Computed values

With r²SCAN, we obtain for monoclinic FeEr2Si2(20-1) surface (#12) a surface energy of 1.1 J/m².